Al3Ta as a non-crystalline solid (quenched from the melt, no thermal motion) was studied in LDA + Kubo-Greenwood on PBEsol geometries (remark: the same calculation in r2SCAN missed its lab check on glasses; a learned potential made the glass), where its residual electrical resistivity ρ_res equals 166 uOhm cm.
Within DFT (LDA), Zr-substituted perovskite BaTiO3 (3 Zr on Ti sites per 8 formula units) (one quasi-random cell, stress-free, space group Cm, pseudocubic axes a ≤ b ≤ c, single domain at 0 K and fixed strain) (remark: the same calculation in r2SCAN+rVV10 missed its lab check; the cell is polar, so this may be a frozen ferroelectric's response) is found to have an εr along a between E = −1 and +1 MV/cm of 61.9, an induced polarization P_ind (1 MV/cm, E ∥ a, stiffer sense) of 5.11 μC cm⁻², a capacitive energy density at an a-axis electric field of 1 MV/cm with the stiffer polarity of 2.49 J/cm³, an induced polarization P_ind (1 MV/cm, E ∥ a, softer sense) of 5.68 μC cm⁻² and an energy storage density at 1 MV/cm along the a axis, in the softer sense of 2.87 J/cm³.
the gas-phase reaction Pb(NH2)2 → Pb(NH2) + NH2 was studied in ωB97M(2)//PBE0-D3(BJ) (remark: not checked against measurements), where its reaction enthalpy for bond cleavage at 298 K equals 259.6 kJ mol⁻¹.
Within DFT-r2SCAN, a free-standing 0.76 nm thick (110) film of Cu in Fm-3m (6 atomic layers, 300 K, current along [1-10]) (remark: not checked against measurements) is found to have a Sharvin conductance per unit width of 13.0 G₀/nm, a ballistic conductance normalised to cross-sectional area of 1.33 ×10¹⁵ S/m², a ballistic conductance per area normalized to the bulk value of 1.13 and a CRTA conductivity divided by the bulk value at identical τ of 1.05.
the 180° polarization domain wall on (10-10) in wurtzite-structure ZnS (zigzag-type domain wall, IDB* configuration, strained biaxially by +2% transverse to the polar axis) was studied in HSE06 on r2SCAN+rVV10 geometries (remark: not checked against measurements), where its DW energy equals 115.5 mJ/m² and its barrier to domain-wall propagation by one step, whole wall moving together equals 207.0 mJ/m².
A Ti atom (bonded to 1 C at 2.20 Å, 2 O at 2.21 to 2.51 Å and 2 Al at 2.64 to 2.93 Å; 0.3 Å outside the electrode's outer plane) in a stack of monoclinic HfO2(001) film with Ti3AlC(001) top and bottom electrodes was studied in LAK ΔSCF on r2SCAN geometries (remark: atoms' shifts narrowly missed their lab check; one small model of the interface; the stack's own moments are left out), where its EB(Ti 2p3/2) relative to EF, calibrated to one measured peak equals 454.71 eV and its Ti 2p core-level shift (CLS) with respect to the mean line inside the electrode equals 0.60 eV.
Within B2GP-PLYP-D3(BJ)//ωB97X-D3(BJ), the gas-phase EI fragmentation pathway GeF(NH2)3 + e⁻ → Ge(NH2)3 + F⁺ + 2e⁻ (remark: not checked against measurements) is found to have a reaction threshold energy from thermochemistry at 0 K of 22.98 eV.
Within DFT-r2SCAN, an In atom (bonded to 6 O; 3.56 Å from the defect) at interstitial H (charge -1; as a hydroxyl; nearest metals Ga at 2.7 Å, Zn at 2.7 Å, In at 2.9 Å, In at 2.9 Å and In at 3.1 Å) in amorphous In-Ga-Zn-O (In:Ga:Zn = 2:2:1) (remark: not checked against measurements; a learned potential made the glass; metals trap two of the electrons, and in HSE06 such forms are almost never as stable as charge +1; without the cell's charged background, about 0.2 eV higher per unit of positive charge; with the core hole its sign may differ) is found to have an initial-state ΔBE(In 1s) vs. the In mean in the defect-free film of 0.40 eV and a change in the atom's initial-state In 1s binding energy on introducing the defect of 0.39 eV.
the gas-phase dissociative ionization e⁻ + AlMe(NH2)2 → Al(NH2)2⁺ + CH3 + 2 e⁻ was studied in PBE0-D3(BJ)//ωB97X-D3(BJ) (remark: not checked against measurements), where its reaction threshold energy from thermochemistry at 0 K equals 10.20 eV.
Trichloro(cyclopentadienyl)hafnium adsorbed on bare C54 TiSi2(001) surface (1.57 nm² supercell) was studied in transition-state theory on r2SCAN+rVV10 (remark: not checked against measurements; includes a rearrangement of the surface; the slab has a lower form), where its Arrhenius Ea for molecular desorption at 250 °C equals 2.88 eV, its log10(A_des / s⁻¹) for molecular desorption at 250 °C equals 19.4, its log10 of the rate coefficient for molecular desorption in s⁻¹ at 150 °C equals -15.0, its log10 of the rate coefficient for molecular desorption in s⁻¹ at 250 °C equals -8.4, its log10 of the rate coefficient for molecular desorption in s⁻¹ at 350 °C equals -4.0 and its log10 of the rate coefficient for molecular desorption in s⁻¹ at 450 °C equals -0.8.
Within DFT-PBEsol, randomly distributed Al_Ta substitutional defects in N1 Ta1 in Fm-3m, #225 (12% of Ta sites, equivalent to 5.8 per 100 total lattice sites) (remark: the perfect host distorts too) is found to have a volumetric mass density of 14.3 g cm⁻³ and a volume change relative to the perfect crystal with the same number of lattice sites (uncertainty at least 0.5 percentage points) of -1.9 %.
Within RPBE//rev-vdW-DF2, the reaction Ru(CH2CHCHCH2)(PhEt)* → Ru(cyclo[C(CHCH3)CHCHCHCHCH])(CH2CHCHCH2)* + H* on Ru(0001) precovered with 10.1 H per nm² (1.59 nm² cell, PhEt: ethylbenzene) (remark: the search may have missed a lower arrangement of the layer) is found to have an activation barrier relative to the adsorbed reactant of 0.73 eV, an energy of the activated complex relative to the reactant in the gas phase of 0.75 eV and a transition-state destabilization relative to the clean surface, both energies referenced to the gas (positive = less stable) of 0.60 eV.
a free-standing (-111) film of 6 cation layers cut from monoclinic (P21/c) ZrO2 (bare, doped with 2 Gd for Zr and 1 O vacancy per 44 Å² cell, dopants in the outermost cation layer) was studied in r2SCAN+rVV10 (remark: not checked against measurements), where its E_sol (from bixbyite Gd2O3, releasing m-ZrO2) equals -0.365 eV per Gd and its change in vacuum-level discontinuity on dopant incorporation (surface near the dopants minus remote surface) equals -1.08 eV.
Ag on Al's site in Al3Sc in Pm-3m was studied in RPBE (remark: not checked against measurements), where its defect formation energy relative to the lowest-energy Ag site at the Al-rich limit where a native defect becomes spontaneous equals 0.00 eV, its defect formation energy relative to the lowest-energy Ag site at the Sc-rich limit where a native defect becomes spontaneous equals 0.00 eV and its relative formation energy of Ag (most stable site = 0) at chemical potentials midway between the two limits equals 0.00 eV.
Within transition-state theory on r2SCAN+rVV10, the reaction N-H* + Ru(EtCp)2 → N-Ru(EtCp)* + EtCpH (Ru(EtCp)2 = bis(ethylcyclopentadienyl)ruthenium) at a full inhibitor layer of HCOOH (bound by HCOOH + NH2* → CHO2* + NH3; 4.3 per nm²), less one molecule per cell, on amorphous Si3N4 with 4.3 NH2 and 4.3 NH per 100 Å² of surface (surface cell area 1.16 nm², p = 10 Pa) (remark: not checked against measurements; its edge-sharing tetrahedra may be unusually reactive; one patch of a glass that a learned potential made; the separated products may be too high; the slab has a lower form; with estimated vibrations) is found to have an Ea for desorption of the gaseous product (Arrhenius, 250 °C) of 1.39 eV, a log10 of the pre-exponential factor for product desorption in s⁻¹ at 250 °C of 18.4 and a log10 k in s⁻¹ for the product desorption step at 250 °C of 5.0.
amorphous AlN with one added Li atom (EF halfway between the valence and conduction band edges) was studied in PBEsol on r2SCAN geometries (remark: not checked against measurements; a learned potential made the glass), where its equilibrium charge state equals 1 e.
the ligand redistribution ZrF4(g) + Si2H6(g) → ZrHF3(g) + SiH3SiH2F(g) was studied in transition-state theory with Eckart tunneling on ωB97M-V//ωB97X-D3(BJ) (remark: not checked against measurements), where its base-10 logarithm of the high-pressure-limit probability of reaction per collision at 100 °C equals -17.7, its base-10 logarithm of the high-pressure-limit probability of reaction per collision at 200 °C equals -15.0, its base-10 logarithm of the high-pressure-limit probability of reaction per collision at 300 °C equals -13.2 and its base-10 logarithm of the high-pressure-limit probability of reaction per collision at 400 °C equals -11.9.
Within rev-vdW-DF2, solid W(C2HF2N)(CO)5 (C2HF2N has SMILES [C-]#[N+]C(F)F) (hypothetical molecular crystal, P-1, primitive cell containing 2 f.u., structure prototype: the Cr analog) (remark: this method missed its lab check on differences between like compounds; this functional's sublimation energies depend on the pseudopotentials) is found to have an electronic sublimation energy (no vibrational corrections) of 92.3 kJ mol⁻¹, a molar enthalpy of sublimation at T = 298 K of 86.6 kJ mol⁻¹, an energy required to separate the crystal into isolated molecules frozen at their crystal geometry of 93.6 kJ mol⁻¹ and a molecular relaxation energy (gas-phase minimum minus isolated molecule at its crystal geometry) of -1.3 kJ mol⁻¹.
O_i defect in amorphous In-Ga-Zn oxide, cation ratio In:Ga:Zn = 1:4:1 (Fermi level at the CBM, chemical potential set by ½O2, site forming a peroxide-type O–O dimer in the 0 charge state, with Ga neighbors at 1.95 and 2.09 Å from one atom and 1.92 and 1.96 Å from the other) was studied in HISS (remark: a learned potential made the glass; not checked against measurements, and a related check on crystals missed; a single hole may be bound too weakly; one site in one model), where its formation energy in charge state -1 equals -0.65 eV.
Within DFT-HSE06, N at the O position in o-HfO2 in Pca21, #29 (S = 1/2 center of charge 0 and roughly C1 symmetry, on the O site coordinated by 3 Hf at 2.10 Å on average) (remark: the electron may be partly the host's own) is found to have an integrated spin density summed over all Hf sites of -0.01 electrons, an integrated spin density summed over all N sites of 0.84 electrons and an integrated spin density summed over all O sites of 0.17 electrons.
a pair of neutral I and Xe atoms in vacuum (lowest-lying state found, measured from the free-atom dissociation limit) was studied in scalar-relativistic LDA (remark: not checked against measurements), where its two-body interaction energy at 2.4 Å separation equals 2.157 eV, its two-body interaction energy at 2.6 Å separation equals 0.725 eV, its two-body interaction energy at 2.8 Å separation equals 0.054 eV, its two-body interaction energy at 3 Å separation equals -0.221 eV, its two-body interaction energy at 3.25 Å separation equals -0.299 eV and its two-body interaction energy at 3.5 Å separation equals -0.262 eV.
Within DFT-r2SCAN, hexagonal wurtzite AlN containing scandium on 33.3% of cation sites, arranged as whole columns along [0001] (Al32Sc16N48 periodic cell, no epitaxial constraint, relaxed lattice) is found to have a κ⊥ (static, perpendicular to c, fixed strain) of 9.52 and a static relative permittivity εr along c at constant strain of 12.58.
Within r2SCAN+rVV10, oxygen vacancy near the a-HfO2/a-Al2O3 interface (0.9 Å into the amorphous HfO2 from interface 1, total charge 0, reaction: among the atoms of the O vacancy + H2, a step that breaks Hf-H, Hf-H and Al-H and forms Hf-H, Hf-H and Al-H) (remark: one path at one site in one model; a more direct path may be much lower; not checked against measurements) is found to have a transition-state energy relative to the isolated neutral site and gas-phase H2 of 0.80 eV.
Within r2SCAN+rVV10, the ligand transfer F* + AlCl(CH3)2 → Cl* + AlF(CH3)2, which hands Cl to a top Al atom (originally bonded to 2 O and 2 F) on fluorinated α-Al2O3(0001), with 10.2 F per nm² (1.37 nm² cell) (remark: not checked against measurements; the starting site has a lower form) is found to have an E_ads before reaction (negative = bound) of -1.77 eV, a reaction energy at infinite separation of both reactants and products of -0.02 eV, a final-state energy before desorption, relative to the separated reactants of -2.04 eV and a desorption energy (E_des) of the gas-phase product of 2.02 eV.